Simulation summary

Calculations on CaMn2Sb2 [P-3m1] (for T = 300 K) with r2SCAN+rVV10 yield a κ_ph of 5.8 W/mK, an isotopically pure lattice thermal conductivity of 5.8 W/mK, a lattice thermal conductivity κ_L for 100 nm grains of 3.8 W/mK, a lattice contribution to the thermal diffusivity of 3.8 mm²/s, a volumetric heat capacity at constant volume of 1.53 MJ/(m³ K) and a C_v-weighted anharmonic phonon linewidth as % of frequency of 0.98.
Calculations on La8O8Te3Se [P4/mmm] with r²SCAN yield a F_vib(50 K) of 40 meV per atom, a F_vib(100 K) of 36 meV per atom, a F_vib(200 K) of 18 meV per atom, a F_vib(298 K) of -10 meV per atom, a F_vib(600 K) of -137 meV per atom and a F_vib(1000 K) of -362 meV per atom.
With r²SCAN, we obtain for ordered CuGaSe1.5S0.5 [C2] a maximum e_33 over all directions of 0.07 C/m², a max. longitudinal piezo coefficient d of 0.6 pC/N, a highest piezoelectric d constant for shear deformation of 0.8 pC/N, a magnitude of the piezoelectric charge constant under hydrostatic pressure of 0.8 pC/N, a largest longitudinal piezoelectric voltage constant of 5.6 mV m/N and a largest squared thickness coupling factor of 0.0 %.
With r²SCAN, we obtain for Ti(CO3)2 [P21/c] a mean polar LO phonon energy of 93 meV.
Calculations on Cu2ZnSiTe3S [Cm] with r²SCAN yield a specific heat c_v at 298 K of 0.293 kJ/(kg K).
With r2SCAN+U and PBEsol+U, we obtain for VSb2O5 [Pnma] a strongest IR peak position of 423 1/cm, an intensity of the strongest infrared line of 1398 km/mol, a total IR intensity of 6488 km/mol and a max. polar LO freq. of 1019 1/cm.
Calculations on hole carriers in Si2(CN2)N2 [Aea2] with HSE06 with spin–orbit coupling yield a 300 K Seebeck coefficient when doped to 1e+18 carriers per cubic centimeter of 704 μV/K, a 300 K Seebeck coefficient when doped to 1e+19 carriers per cubic centimeter of 506 μV/K, a 300 K Seebeck coefficient when doped to 1e+20 carriers per cubic centimeter of 313 μV/K and a 300 K Seebeck coefficient when doped to 1e+21 carriers per cubic centimeter of 149 μV/K.
Calculations on tetragonal ZrOS [P4/nmm] with r²SCAN yield a F_vib(50 K) of 58 meV per atom, a F_vib(100 K) of 57 meV per atom, a F_vib(200 K) of 49 meV per atom, a F_vib(298 K) of 32 meV per atom, a F_vib(600 K) of -56 meV per atom and a F_vib(1000 K) of -230 meV per atom.